First-principles data

the gas-phase reaction Ge(acnac)2 → Ge(acnac) + acnac (acnac: 4-methylamino-3-penten-2-onato) was studied in a collision-limit estimate on ωB97M(2)//PBE0-D3(BJ) (remark: not checked against measurements), where its upper-limit estimate of log10(k_∞ / s⁻¹) at T = 200 °C equals -13.1, its upper-limit estimate of log10(k_∞ / s⁻¹) at T = 300 °C equals -7.1 and its upper-limit estimate of log10(k_∞ / s⁻¹) at T = 400 °C equals -2.9. the gas-phase reaction Si(OMe)3(StBu) → Si(OMe)3 + StBu was studied in a collision-limit estimate on ωB97M-V//PBE0-D3(BJ) (remark: not checked against measurements), where its upper-limit estimate of log10(k_∞ / s⁻¹) at T = 200 °C equals -24.4, its upper-limit estimate of log10(k_∞ / s⁻¹) at T = 300 °C equals -16.6 and its upper-limit estimate of log10(k_∞ / s⁻¹) at T = 400 °C equals -11.2. the gas-phase reaction ZrMe(OMe)3 → ZrMe(OMe)2 + OMe was studied in a collision-limit estimate on ωB97M(2)//PBE0-D3(BJ) (remark: not checked against measurements), where its upper-limit estimate of log10(k_∞ / s⁻¹) at T = 200 °C equals -35.0, its upper-limit estimate of log10(k_∞ / s⁻¹) at T = 300 °C equals -25.4 and its upper-limit estimate of log10(k_∞ / s⁻¹) at T = 400 °C equals -18.7. Within a collision-limit estimate on ωB97M(2)//PBE0-D3(BJ), the gas-phase reaction ZrF2(OH)2 → ZrF(OH)2 + F (remark: not checked against measurements) is found to have an upper-limit estimate of log10(k_∞ / s⁻¹) at T = 200 °C of -54.3, an upper-limit estimate of log10(k_∞ / s⁻¹) at T = 300 °C of -41.9 and an upper-limit estimate of log10(k_∞ / s⁻¹) at T = 400 °C of -33.3. Within a collision-limit estimate on CCSD(T)//PBE0-D3(BJ), the gas-phase reaction BCl2(OH) → BCl(OH) + Cl (remark: not checked against measurements) is found to have an upper-limit estimate of log10(k_∞ / s⁻¹) at T = 200 °C of -37.6, an upper-limit estimate of log10(k_∞ / s⁻¹) at T = 300 °C of -28.1 and an upper-limit estimate of log10(k_∞ / s⁻¹) at T = 400 °C of -21.4. the gas-phase reaction Co(tBu-dad)2 → Co(tBu-dad) + tBu-dad (tBu-dad: 1,4-di-tert-butyl-1,4-diazabutadiene) was studied in a collision-limit estimate on ωB97M(2)//PBE0-D3(BJ) (remark: not checked against measurements; a ground state's spin is unsure), where its upper-limit estimate of log10(k_∞ / s⁻¹) at T = 200 °C equals -13.5, its upper-limit estimate of log10(k_∞ / s⁻¹) at T = 300 °C equals -7.4 and its upper-limit estimate of log10(k_∞ / s⁻¹) at T = 400 °C equals -3.1. Within a collision-limit estimate on ωB97M(2)//PBE0-D3(BJ), the gas-phase reaction CoEt(CO)4 → Co(CO)4 + Et (remark: not checked against measurements; far from the other functionals) is found to have an upper-limit estimate of log10(k_∞ / s⁻¹) at T = 200 °C of -4.9, an upper-limit estimate of log10(k_∞ / s⁻¹) at T = 300 °C of -0.5 and an upper-limit estimate of log10(k_∞ / s⁻¹) at T = 400 °C of 2.5. the gas-phase reaction SiH3(dmp) → SiH3 + dmp (dmp: 3-dimethylaminopropyl) was studied in a collision-limit estimate on PBE0-D3(BJ) (remark: not checked against measurements), where its upper-limit estimate of log10(k_∞ / s⁻¹) at T = 200 °C equals -18.4, its upper-limit estimate of log10(k_∞ / s⁻¹) at T = 300 °C equals -11.7 and its upper-limit estimate of log10(k_∞ / s⁻¹) at T = 400 °C equals -7.0. Within a collision-limit estimate on ωB97M(2)//PBE0-D3(BJ), the gas-phase reaction W(CO)5(thf) → W(CO)5 + THF (thf: tetrahydrofuran) (remark: not checked against measurements) is found to have an upper-limit estimate of log10(k_∞ / s⁻¹) at T = 200 °C of 4.3, an upper-limit estimate of log10(k_∞ / s⁻¹) at T = 300 °C of 6.8 and an upper-limit estimate of log10(k_∞ / s⁻¹) at T = 400 °C of 8.6. Within a collision-limit estimate on ωB97M-V//PBE0-D3(BJ), the gas-phase reaction MnCp(CO)2(NMe3) → MnCp(CO)(NMe3) + CO (remark: not checked against measurements; unsure, as CCSD(T) disagrees; a ground state's spin is unsure) is found to have an upper-limit estimate of log10(k_∞ / s⁻¹) at T = 200 °C of 4.9, an upper-limit estimate of log10(k_∞ / s⁻¹) at T = 300 °C of 7.5 and an upper-limit estimate of log10(k_∞ / s⁻¹) at T = 400 °C of 9.4. the gas-phase reaction Zr(NMe2)3(OPh) → Zr(NMe2)3 + OPh was studied in a collision-limit estimate on r2SCAN-D4//PBE0-D3(BJ) (remark: not checked against measurements), where its upper-limit estimate of log10(k_∞ / s⁻¹) at T = 200 °C equals -25.9, its upper-limit estimate of log10(k_∞ / s⁻¹) at T = 300 °C equals -18.0 and its upper-limit estimate of log10(k_∞ / s⁻¹) at T = 400 °C equals -12.5. the gas-phase reaction WCl5(OtBu) → WCl5 + OtBu was studied in a collision-limit estimate on ωB97M(2)//PBE0-D3(BJ) (remark: not checked against measurements; spin-orbit coupling is treated only roughly), where its upper-limit estimate of log10(k_∞ / s⁻¹) at T = 200 °C equals -13.3, its upper-limit estimate of log10(k_∞ / s⁻¹) at T = 300 °C equals -7.6 and its upper-limit estimate of log10(k_∞ / s⁻¹) at T = 400 °C equals -3.5.